First-principles data

At the DFT-PBEsol level, tetragonal KMgP in P4/nmm, no. 129 shows an electron band mass of 0.20 m0.

According to DFT (LDA), monoclinic MgO6Zn5 in Cm, no. 8 has an electron band mass of 0.18 m0.

According to DFT-r2SCAN, tetragonal O6PbSrTi2 in P4/mmm, no. 123 ((001)-plane biaxial strain: -3%, cell clamped out of plane) (remark: doubtful) has an electron band mass of 0.63 m0.

According to DFT-PBE, In2GaAlN4 in P3m1 has an electron band mass of 0.10 m0.

At the PBEsol+D3(BJ) level, orthorhombic Br2CuF2Sb in Pmn21, no. 31 shows an electron band mass of 0.63 m0.

According to PBE+D3(BJ), rhombohedral AlB5N6 in R32, no. 155 (ε_biax = -1% in the (0001) plane) (remark: doubtful) has an electron band mass of 1.03 m0.

According to DFT-PBE, orthorhombic ordered Hf0.5Zr0.5SiO4 in Cmm2, no. 35 has an electron band mass of 1.99 m0.

According to AM05, tetragonal ordered Ge0.5Si0.5O2 in P-421m, no. 113 has an electron band mass of 0.36 m0.